Calculated properties

Mo6NbW (P4/mmm, tetragonal)
functional: r2SCAN
states at the Fermi level per eV per atom of its element (Nb 4d): 0.29
states at the Fermi level per eV per atom of its element (W 5d): 0.26
states at the Fermi level per eV per atom of its element (Mo 4d): 0.38

Ge4IrRh (C2/c, monoclinic)
functional: r2SCAN
states at the Fermi level per eV per atom of its element (Rh 4d): 0.29
states at the Fermi level per eV per atom of its element (Ir 5d): 0.34
states at the Fermi level per eV per atom of its element (Ge 4s): 0.061
states at the Fermi level per eV per atom of its element (Ge 4p): 0.33